First-principles data

With HSE06 hybrid DFT, we obtain for the (110) face of Sc3Zr (P4/mmm) (film thickness 9.0 Å) (remark: doubtful: it includes the strain energy of another functional's geometry) a surface energy per unit area of 1.2 J/m2.

With r2SCAN meta-GGA, we obtain for the (010) face of CoNi2Te2 (Ibam) (film thickness 10.4 Å) a surface energy per unit area of 0.4 J/m2.